Calculated properties

| crystal | space group | case | theory | volume [Å³/atom] |
|---|---|---|---|---|
| GeSb2Te4 | R-3m, no. 166 | -1.2% (0001) biaxial strain | PET-OMat-S (machine-learned potential) | 29.9 |